Calculated properties

According to r2SCAN+rVV10, a t-Hf₀.₅Zr₀.₅O₂ (100) slab in vacuum (P42/nmc, 8 cation layers) (indexed on a 3.6 × 3.6 × 5.2 Å cell, Hf and Zr in alternate planes, with 3 HF taken up on each face per 37 Å² cell) (remark: not checked against measurements; it may have no barrier to the lower form; only metastable) has a polar displacement of the cations relative to the anions in the film's middle (in-plane magnitude) of 0.084 Å and a polar displacement of the cations relative to the anions in the film's middle (out-of-plane magnitude) of 0.025 Å.